Within DFT-LDA, KGaGeS4 (space group No. 82) is found to have an energy of formation of -0.85 eV/atom. Within SevenNet-0 (machine-learned potential), CrTe2 (space group Pa-3) is found to have an energy of formation of -0.21 eV/atom. Within PET-MAD-S 1.6 (machine-learned potential), TiVTa6 (space group No. 123) is found to have an energy of formation of 0.01 eV/atom. Within DFT (PBEsol), Mn2FeSi (space group F-43m) (remark: not the ground state; doubtful) is found to have an energy of formation of -0.43 eV/atom. Sr2MnO2F2 (space group No. 139) was studied in HSE06 hybrid DFT (remark: not the ground state), where its energy of formation equals -2.96 eV/atom. CaAuAs (space group No. 186) was studied in PET-OMAD-S (machine-learned potential), where its energy of formation equals -0.88 eV/atom. Within WC, ordered GaAs0.8Sb0.2 (space group No. 119) (remark: doubtful: it includes the strain energy of another functional's geometry) is found to have an energy of formation of -0.25 eV/atom. Y2HfC3 (space group No. 139) was studied in DFT (PBEsol), where its energy of formation equals -0.29 eV/atom. Within DFT (PBEsol), ScB4N5 (space group No. 119) is found to have an energy of formation of -1.02 eV/atom. Within r²SCAN+D3(BJ), CsRbTe (space group No. 129) (remark: doubtful: it includes the strain energy of another functional's geometry) is found to have an energy of formation of -1.22 eV/atom. Within vdW-DF2, Cs2Li2HfSe4 (space group C222) is found to have an energy of formation of -1.47 eV/atom. Within DFT (PBEsol), K2SrTa2O7 (space group No. 139) is found to have an energy of formation of -2.81 eV/atom. Within PET-OMat-S (machine-learned potential), GeSn2 (space group P3m1) is found to have an energy of formation of 0.06 eV/atom. Within DFT-LDA, BaMgO2 (space group No. 62) (remark: doubtful: it includes the strain energy of another functional's geometry) is found to have an energy of formation of -2.95 eV/atom. Within r²SCAN+D3(BJ), LuInOS (space group No. 67) is found to have an energy of formation of -2.06 eV/atom. Mg5ScPd3Zn3 (space group No. 44) was studied in WC, where its energy of formation equals -0.46 eV/atom. CaGa2B2O7 (space group No. 155) was studied in DFT (PBEsol), where its energy of formation equals -2.38 eV/atom. NaLi2ScP2 (space group No. 164) was studied in r2SCAN meta-GGA, where its energy of formation equals -0.98 eV/atom. B3P2N (space group No. 156) was studied in DFT (PBEsol), where its energy of formation equals -0.34 eV/atom. TaNb2V3Mn6 (space group No. 65) was studied in MACE-MPA-0 (machine-learned potential), where its energy of formation equals -0.23 eV/atom. Within SevenNet-l3i5 (machine-learned potential), TaGa2Al (space group I-4m2) is found to have an energy of formation of -0.27 eV/atom. BeGePAs (space group No. 9) was studied in HSE06 hybrid DFT, where its energy of formation equals -0.30 eV/atom. Within PET-OMAD-S (machine-learned potential), WPt2Al (space group No. 123) is found to have an energy of formation of -0.55 eV/atom. LaPdP (space group No. 216) was studied in PET-OMat-S (machine-learned potential), where its energy of formation equals -1.01 eV/atom.